LAK on r²SCAN geometries run on amorphous 3:2:1 indium-gallium-zinc oxide, O atom (bonded to 2 In and 1 Ga; 2.87 Å from the defect) at interstitial H (charge -1; as H on metal; nearest metals Zn at 1.7 Å, In at 2.0 Å, Ga at 3.0 Å, In at 3.3 Å and Zn at 3.4 Å) (remark: such values missed their lab check; a learned potential made the glass; usually not the lowest form at this charge; includes a lasting rearrangement of the glass) finished: C_Q(¹⁷O) = 4.65 MHz